According to LAK with a full core hole on r2SCAN geometries, an O atom (neighbours Ga at 1.81 Å (which has 4 O), In at 2.09 Å (5 O), Zn at 2.18 Å (5 O), In at 2.41 Å (5 O)) in amorphous InGaZnO4 with a low mass density of 4.75 g cm⁻³ (quenched sample no. 8, free of defects, convolved with a 1 eV broadening function, energies calibrated on the observed peak of ZnO) (remark: such values missed their lab check; a learned potential made the glass) has an O K-edge absorption onset at a cross section of 0.25 Mb of 531.78 eV, a center of gravity of the O K-edge absorption from 528 to 548 eV of 538.42 eV, a position of the 1st of 3 absorption peaks at the O K edge of 534.6 eV, an energy of the 2nd of 3 peaks in the O K-edge XANES of 537.3 eV and an O K-edge absorption peak energy (3rd of 3 peaks) of 540.2 eV.